Calculated properties

CaTi2O5 (Pmmn) / DFT-r2SCAN / Fröhlich αe 2.79 / Eb of the large electron polaron 224.6 meV / Fröhlich polaron mass for electrons 2.743 m₀ / electronic dielectric constant used for the polaron calculation 3.98 / total (electronic + ionic) dielectric constant used for polaron modeling 11.8 / mean LO-phonon energy ELO 79 meV